HSE predicts that hexagonal Ga₅Sr (P6/mmm, hexagonal) has a DOS within ~0.2 eV of E_F of 0.375 states/eV per atom.

r2SCAN+D3(BJ) gives hexagonal Sc₄MgC₂S (P6̄m2, hexagonal) a DOS within ~0.2 eV of E_F of 0.461 states/eV per atom.

HISS predicts that a (001) film of Cu2Al (about 11 Å thick) has a DOS within ~0.2 eV of E_F of 0.206 states/eV per atom.

AM05 gives the (100) surface plane of tetragonal Al₂Nb₃ (P4/mbm, tetragonal) (7.0 Å slab) a DOS within ~0.2 eV of E_F of 0.920 states/eV per atom.

GGA-PBEsol gives the (11-20) surface of Y5P4Sb (R-3m) (8.0 Å film) a DOS within ~0.2 eV of E_F of 0.236 states/eV per atom.

HSE predicts that the (110) surface plane of orthorhombic CuSc₃O (Cmcm, orthorhombic) (9.4 Å slab) has a DOS within ~0.2 eV of E_F of 0.609 states/eV per atom.

GGA-PBEsol gives the (110) surface plane of orthorhombic Au₂NiLa (Cmcm, orthorhombic) (11.5 Å slab) a DOS within ~0.2 eV of E_F of 0.573 states/eV per atom.

HSE predicts that the (101) surface plane of tetragonal Mn₄MoV₅ (P4/mmm, tetragonal) (8.5 Å slab) has a DOS within ~0.2 eV of E_F of 0.478 states/eV per atom.

GGA-PBEsol gives the (100) surface plane of tetragonal Al₃Ru₄W (I4/mmm, tetragonal) (4.2 Å slab) (remark: doubtful) a DOS within ~0.2 eV of E_F of 1.314 states/eV per atom.

GGA-PBEsol predicts that the (001) surface plane of monoclinic Al₂Cu₃Au₂ (C2/m, monoclinic) (18.9 Å slab) has a DOS within ~0.2 eV of E_F of 0.325 states/eV per atom.

r2SCAN+SOC gives BaZnAl3 (I-4m2) a DOS within ~0.2 eV of E_F of 0.337 states/eV per atom.

LDA gives the (100) surface of NpPd2Ge2 (I4/mmm) (4.1 Å film) a DOS within ~0.2 eV of E_F of 2.383 states/eV per atom, a DOS spin polarization near E_F of 73.53 % and a largest local magnetic moment (spin contribution) of 3.672 Bohr magnetons.

HSE gives tetragonal Al₃NiPtRu (P4mm, tetragonal) a DOS within ~0.2 eV of E_F of 0.216 states/eV per atom.

BLYP gives the (001) surface plane of monoclinic PtPd₃Ge₂ (C2/c, monoclinic) (7.6 Å slab) a DOS within ~0.2 eV of E_F of 0.369 states/eV per atom.

GGA-PBEsol gives a (10-10) film of YPt2Ga (about 11 Å thick (on the ordered crystal's own axes), with Au for the outermost Pt) a DOS within ~0.2 eV of E_F of 0.553 states/eV per atom.

vdW-DF3-opt2 gives the (100) surface plane of tetragonal CoScBN (P4/nmm, tetragonal) (8.2 Å slab) a DOS within ~0.2 eV of E_F of 0.462 states/eV per atom.

LDA gives the (010) surface of Ti3Ir (Immm) (4.4 Å film) a DOS within ~0.2 eV of E_F of 1.754 states/eV per atom.

r2SCAN+D3(BJ) predicts that tetragonal In₄MgCa₃ (P4/mmm, tetragonal) has a DOS within ~0.2 eV of E_F of 0.326 states/eV per atom.

HSE gives the (100) surface plane of monoclinic AlScGe (C2/m, monoclinic) (12.3 Å slab) a DOS within ~0.2 eV of E_F of 0.433 states/eV per atom.

TM gives the (110) surface plane of tetragonal Sc₄Y (I4/m, tetragonal) (5.2 Å slab) a DOS within ~0.2 eV of E_F of 2.545 states/eV per atom.

r²SCAN predicts that a (010) film of MgPd3P (about 8 Å thick (on the ordered crystal's own axes)) has a DOS within ~0.2 eV of E_F of 0.487 states/eV per atom.

GGA-PBEsol gives the (101) surface plane of tetragonal RuBaP (P4/nmm, tetragonal) (7.4 Å slab) a DOS within ~0.2 eV of E_F of 0.530 states/eV per atom.

GGA-PBEsol predicts that a (0001) slab of Cu₃Pd₃Cr (ca. 11 Å thick, in the ordered crystal's own setting, outermost Cr sites occupied by V) has a DOS within ~0.2 eV of E_F of 0.929 states/eV per atom, a DOS spin polarization near E_F of 48.72 % and a largest local magnetic moment (spin contribution) of 2.957 Bohr magnetons.

r2SCAN+SOC gives the (010) surface plane of orthorhombic TiHfSi (Pnma, orthorhombic) (5.5 Å slab) a DOS within ~0.2 eV of E_F of 0.955 states/eV per atom.

HSE12s gives the (11-20) surface of SrCaAu2Sn2 (P-3m1) (7.2 Å film) a DOS within ~0.2 eV of E_F of 0.406 states/eV per atom.

GGA-PBEsol predicts that the (010) surface plane of orthorhombic PdCrAs (Pnma, orthorhombic) (5.7 Å slab) has a DOS within ~0.2 eV of E_F of 0.555 states/eV per atom, a DOS spin polarization near E_F of 32.35 % and a largest local magnetic moment (spin contribution) of 3.184 Bohr magnetons.

HSE predicts that the (010) surface plane of monoclinic MoWZrN₂ (Cc, monoclinic) (7.8 Å slab) has a DOS within ~0.2 eV of E_F of 0.334 states/eV per atom.

HSE gives Si5C3 (P3m1) a DOS within ~0.2 eV of E_F of 0.145 states/eV per atom.

TM gives TiPt (Pnma) a DOS within ~0.2 eV of E_F of 0.672 states/eV per atom.

r2SCAN+SOC gives the (0001) surface plane of C40 NbGe₂ (9.0 Å slab) a DOS within ~0.2 eV of E_F of 0.785 states/eV per atom.

r²SCAN gives the (101̄0) surface plane of rhombohedral Ga₄PtRu₃ (R3̄m, rhombohedral) (3.7 Å slab) a DOS within ~0.2 eV of E_F of 0.560 states/eV per atom.

r²SCAN predicts that the (100) surface plane of tetragonal SnAu₈ (I4/mmm, tetragonal) (8.8 Å slab) has a DOS within ~0.2 eV of E_F of 0.298 states/eV per atom.